Calculated properties

DFT-r2SCAN predicts that LaRh₂Ga₃ (Cmcm) has a ΔH_f of -0.83 eV atom⁻¹.
r2SCAN+rVV10 gives Tl₂CePuSe₄ (P2/m) a ΔH_f of -1.49 eV atom⁻¹.
DFT-r2SCAN gives cadmium metastannate (CdSnO₃) (Pnma) a ΔH_f of -1.64 eV atom⁻¹.
DFT-r2SCAN predicts that Li₂LaYSe₄ (P2/m) has a ΔH_f of -1.96 eV atom⁻¹.
DFT-r2SCAN predicts that AgBi2ScS5 (Cmc21) has a ΔH_f of -0.81 eV atom⁻¹.
r2SCAN+U gives Cu₂UO₂(AsO₄)₂ (C2/m) a ΔH_f of -1.80 eV atom⁻¹.
DFT-r2SCAN gives La₅Tl₃ (I4/mcm) a ΔH_f of -0.48 eV atom⁻¹.
r2SCAN+U+rVV10 gives K₂Fe₂Cl₇ (C2/m) a ΔH_f of -1.48 eV atom⁻¹.